crystal, space group, system, functional, remark, result
CoPdNi₂In, "P3m1, trigonal", -, GGA-PBEsol, -, bulk elastic modulus 152 GPa
Ga₃Al₃B₂P₈, "R3m, rhombohedral", -, r²SCAN, -, ΔEf -0.41 eV atom⁻¹
Ca₂AsPS₆, "R3, rhombohedral", -1% biaxial strain in the (0001) plane, HSE06+D3, -, calculated electronic band gap 3.49 eV
Al₃GaTiO₈, "Cm, monoclinic", -, r²SCAN, doubtful, direction-averaged hole mass mh (harmonic mean) 3.807 m_e
potassium nitrite (KNO₂), "Imm2, orthorhombic", -, GGA-PBEsol, -, calculated lowest direct bandgap 2.574 eV
Mg2Zn4SSe2Te3, Pm, -, PBEsol+D3(BJ), doubtful: it includes the strain energy of another functional's geometry, "energy of mixing ΔE_mix (reference states: Zn₆SSe₂Te₃ and Mg₆SSe₂Te₃, both in space group Pm) 19.83 meV atom⁻¹"
BaAg₂Te₂, "I4/mmm, tetragonal", -, TM, -, calculated lowest direct bandgap 0.761 eV
Hf₂Ti₂CN₃, "P3m1, trigonal", -, HSE, -, average volume per atom 10.7 Å^3/atom
YCrF₆, "R-3, rhombohedral", "-4.5% biaxial strain in the (0001) plane, other dimensions held", HSE, -, lowest ω_opt(Γ) (< 0 if imaginary) 81.88 cm⁻¹
Hg₃BiClI₂, "Pm, monoclinic", -, GGA-PBEsol, without LO-TO splitting, ω_max(Γ) 199 cm⁻¹
TiHf4, R-3m, -, MACE-MPA-0 (machine-learned potential), -, lowest ω_opt(Γ) (< 0 if imaginary) -71.13 cm⁻¹
MgTa2O6, Imm2, -, WC, -, ΔEf -2.95 eV atom⁻¹